Simulation summary

| Compound | Space group | System | Functional | Remark | E_surf [J/m2] |
|---|---|---|---|---|---|
| Fe3Co7 | C2/m | (310) surface | r2SCAN+rVV10 | - | 3.0 |
| Mn4Fe3Al | Fmmm | (111) slab | DFT (r2SCAN) | - | 1.9 |
| Sc4AlN3 | P6_3/mmc | (10-11) slab | DFT (r2SCAN) | - | 1.6 |
| ScTaB4 | Immm | (001) slab | DFT (r2SCAN) | - | 3.8 |
| KCa2LaF8 | I4/mmm | (213) slab | DFT (r2SCAN) | - | 0.5 |
| BaCd(CO3)2 | R-3 | (01-12) slab | DFT (r2SCAN) | - | 0.5 |
| Sc2GaSn3 | I4_1/amd | (116) slab | DFT (r2SCAN) | - | 0.9 |
| Mn5Ga2Si | I4/mmm | (112) slab | DFT (r2SCAN) | - | 1.6 |
| chalcopyrite AgAlSe2 | - | (211) slab | DFT (r2SCAN) | - | 0.5 |
| Cd2Sn2SbP3 | C2 | (100) slab | DFT (r2SCAN) | - | 0.6 |
| AuAlS2 | R-3m | (01-12) slab | DFT (r2SCAN) | - | 0.4 |
| AgMg2InSe4 | Cm | (001) surface | DFT (r2SCAN) | - | 0.4 |
| Zr3PbN | Cmcm | (011) slab | DFT (r2SCAN) | - | 1.6 |
| Ba2Ge5Si3O18 | P-6 | (10-12) surface | DFT (r2SCAN) | may be polar | 1.2 |
| L12 Mg3In | Pm-3m | (111) slab | DFT (r2SCAN) | - | 0.6 |
| Ba3Au2Sn3 | Cmcm | (130) surface | DFT (r2SCAN) | - | 0.5 |